DFT results

hybrid DFT (HSE06) gives a Ge substitutional on O (Ge_O) (site 4 of 5) in monoclinic indium vanadate (space group No. 12) (1 out of 16) a substitution energy of 3.53 eV.
DFT (LDA) gives an Ag substitutional on Fe (Ag_Fe) (site 2 of 6) in MnFe9CoPt (space group No. 99) (1 out of 18) (remark: doubtful: it includes the strain energy of another functional's geometry) a substitution energy of 1.88 eV.
DFT (LDA) predicts that a Rh substitutional on Co (Rh_Co) in Nb3Co (space group No. 223) (1 out of 8) (remark: doubtful: it includes the strain energy of another functional's geometry) has a substitution energy of -0.80 eV.
OFR2 gives Zr substituting for Ti (12-fold site) in Ti2As (space group P31m) (1 in 18) (remark: doubtful: it includes the strain energy of another functional's geometry) a substitution energy of 0.54 eV.
DFT-PBEsol gives a Cl substitutional on F (Cl_F) (next to 1 Sn) in Rb2PbSnF6 (space group No. 146) (1 out of 24) a substitution energy of 1.75 eV.
DFT (LDA) predicts that a Cd substitutional on Ca (Cd_Ca) in CaFeCoC2 (space group No. 119) (1 out of 5) (remark: doubtful: it includes the strain energy of another functional's geometry) has a substitution energy of 3.21 eV.
MS-PBEl predicts that an In substitutional on Zn (In_Zn) (site 1 of 4) in BeZn7Te8 (space group No. 38) (1 out of 14) (remark: doubtful: it includes the strain energy of another functional's geometry) has a substitution energy of 1.27 eV.
DFT (r2SCAN) predicts that a La substitutional on Zr (La_Zr) in ZrWMo2S8 (space group No. 156) (1 out of 4) (remark: doubtful: it includes the strain energy of another functional's geometry) has a substitution energy of 2.35 eV.
DFT-PBEsol gives a Sn substitutional on Sb (Sn_Sb) (site 3 of 3) in In3Ga2Sb5 (space group No. 22) (1 out of 15) a substitution energy of 0.65 eV.
SevenNet-0 (machine-learned potential) gives Li substituting for Mg in MgRhCo2C (space group Pmmm) (1 in 6) a substitution energy of 0.50 eV.
DFT (r2SCAN) gives a B substitutional on C (B_C) (site 2 of 6) in Al4Hf2ZrC6 (space group No. 160) (1 out of 24) a substitution energy of 2.34 eV.
PET-OMat-S (machine-learned potential) gives a Cd substitutional on Bi (Cd_Bi) in a sheet of Bi2Sb2S3Te3 (1 out of 4) a substitution energy of -0.10 eV.